Computed values

## cubic Cs₂KNiF₆ (space group Fm3̄m, No. 225), (110) surface plane, film thickness 6.3 Å
WC results
largest spin moment on one atom: 0.787 μB

## CrZn4, (110) film, about 13 Å thick ({210} on the underlying cubic axes)
PBEsol results
remark: doubtful: the result may have an error that comes from the set-up or the analysis
largest spin moment on one atom: 3.229 μB

## tetragonal CaFeSn₃ (space group I4mm, No. 107), (100) surface plane, film thickness 7.1 Å
r2SCAN results
remark: doubtful: the cells may differ in a second way, such as a distortion that only some of them made, so their differences needn't come from the stated change
largest spin moment on one atom: 2.698 μB

## rhombohedral Fe₂CoNi (space group R3m, No. 160), (112̄0) surface plane, film thickness 7.4 Å
HISS results
largest spin moment on one atom: 3.373 μB

## CrFeSi (space group F-43m), (110) surface, 5.6 Å film
TM results
remark: doubtful
largest spin moment on one atom: 2.024 μB

## orthorhombic Rb₂CdSn (space group Cmcm, No. 63), neutral vacant Sn site, supercell of 32 atoms
HSE06 results
largest spin moment on one atom: 0.000 μB

## rhombohedral FrOsF₆ (space group R3̄, No. 148), (112̄0) surface plane, film thickness 8.1 Å
PBEsol results
largest spin moment on one atom: 1.569 μB

## orthorhombic LiEuO₂ (space group Pnma, No. 62), (100) surface plane, film thickness 5.6 Å
HSE06 results
largest spin moment on one atom: 5.939 μB

## monoclinic V₂MnBr₆ (space group C2/m, No. 12), 2D form, 2-layer stack
HSE12 results
remark: not the ground state
largest spin moment on one atom: 4.594 μB

## thoreaulite (Ta₂SnO₆), Cr at the Ta position, substituted fraction x = 1/8
PBEsol results
remark: doubtful: differences from other cells or methods may come from unequal k-meshes, smearings or other settings
largest spin moment on one atom: 0.895 μB

## trigonal TiSn₂S₂Se₄ (space group P3̄m1, No. 164), Cl at the Se position (next to 3 Ti), substituted fraction x = 1/16
r2SCAN+D3(BJ) results
largest spin moment on one atom: 0.310 μB

## trigonal EuCd₂Sb₂ (space group P3̄m1, No. 164), (0001) surface plane, film thickness 22.3 Å
PBEsol+SOC results
largest spin moment on one atom: 6.571 μB
largest orbital moment on one atom, in size: 0.233 μB